As measured, bulk PbTe (rocksalt, Fm-3m) has a smallest direct gap of 0.32 eV (300 K). At the LDA level, the (001) surface of B1 PbTe (19.3 Å film) shows a theoretical lowest direct band-gap energy E_dir of 0.952 eV.